formula	space group	case	functional	remark	result
the reaction SiClF3* → SiClF2* + F* on Si-terminated CoSi2(111)	-	-	harmonic transition-state theory on rev-vdW-DF2	this method missed its lab check on barriers	log10 of the forward rate constant in s⁻¹ (200 °C) 1.1; log10 of the forward rate constant in s⁻¹ (300 °C) 3.0; log10 of the forward rate constant in s⁻¹ (400 °C) 4.4; log10 of the backward rate constant in s⁻¹ (300 °C, per site at unit coverages) -0.8; log10 of the reaction probability per collision from the gas (300 °C) -10.8
missing O atom with S added, near the boundary of amorphous Al2O3 on amorphous InGaZnO4	-	1.5 Å from interface 1 on the amorphous InGaZnO4 side	hybrid DFT (HSE06)	one site in one model; a nearby site is lower; a lower state of another sort isn't counted; a lower structure may be missing; not checked against measurements	passivation reaction energy (negative if exothermic) exchanging atoms with orthorhombic S8 (Fermi level at mid-gap of amorphous InGaZnO4) -0.05 eV; passivation reaction energy (negative if exothermic) from H2S, releasing H2 (Fermi level at mid-gap of amorphous InGaZnO4) 0.37 eV
monoclinic P21/c HfO2 with 6.25% cation-site Lu doping and 1.56% of O sites vacant for charge compensation	-	fully relaxed, single Hf30Lu2O63 SQS	r2SCAN+rVV10	not checked against measurements	energy relative to the polar Pca21 phase -38.7 meV per formula unit
reactant complex of the gas-phase ligand exchange MoH2Cp2 + Al(CH3)3 → MoH(CH3)Cp2 + AlH(CH3)2	-	multiplicity: singlet	ωB97X-D3(BJ)	-	Al-H distance (bond that the reaction forms) 1.96 Å; Al-H Mayer bond order (bond that the reaction forms) 0.17
amorphous 2:1:1 indium-gallium-zinc oxide	-	In atom (neighbours O at 2.05, 2.06, 2.13, 2.14 and 2.20 Å; nearest metal In at 3.20 Å; 2.44 Å from the defect) at interstitial H (charge +1; as a hydroxyl; nearest metals Ga at 2.3 Å, In at 2.4 Å, Ga at 2.5 Å, Ga at 2.8 Å and In at 3.0 Å)	HSE06 ΔSCF on r2SCAN geometries	not checked against measurements; a learned potential made the glass; without the cell's charged background, about 0.2 eV higher per unit of positive charge	core-level In 3d binding-energy shift (relative to its element's mean in the defect-free film) -0.07 eV
reaction CH3NH2(a) → CH2NH2(a) + H(a) on PtSi(011), Si termination, b < a < c axis convention	-	-	r2SCAN+rVV10//rev-vdW-DF2	not checked against measurements	reaction energy (each species adsorbed separately) -0.12 eV
the gas-phase dissociation SiOCl(OH) → SiOCl + OH	-	-	B2GP-PLYP-D3(BJ)//ωB97X-D3(BJ)	not checked against measurements	bond dissociation energy at 0 K 5.20 eV
N on O's site in amorphous InGaZnO4 of low density (5.53 g/cm³)	-	at an O site originally bonded to Ga at 1.85 Å, Zn at 1.87 Å, Zn at 1.97 Å, Fermi level at the conduction band minimum, against ½N2 and ½O2	hybrid DFT (HSE06)	a learned potential made the glass; not checked against measurements, and a related check on crystals missed; a single hole may be bound too weakly; one site in one model	formation energy (charge 0) 4.37 eV
dissociative attachment of a free electron to CF2I (gas phase, products CF2⁻ and I)	-	-	B2GP-PLYP-D3(BJ)//ωB97X-D3(BJ)	not checked against measurements	thermochemical threshold energy at 0 K 0.58 eV
amorphous 3:1:2 indium-gallium-zinc oxide	-	O atom (bonded to 4 In at 2.15 to 2.30 Å), defect-free, melt-quenched sample 4	r2SCAN with semicore states	such values missed their lab check; a learned potential made the glass	quadrupole coupling C_Q of ¹⁷O -1.60 MHz
gaseous FeH2(CO)4	-	name: tetracarbonyldihydridoiron	ωB97M-V//ωB97X-D3(BJ)	-	ground-state spin multiplicity 1
Si	Fd-3m	recoiling Si atom, bonded to 4 Si, 144-atom cell at 0 K, kicked along [-0.17 -0.23 1], 39° from pointing at a bonded neighbour, on a line that passes 1.5 Å from the Si atom 1.8 Å ahead	r2SCAN molecular dynamics	not checked against measurements; may be too low, as the damage wasn't relaxed	threshold displacement energy (for any lasting damage) 19.7 eV; threshold displacement energy (for a Frenkel pair, not necessarily of the struck atom) 19.7 eV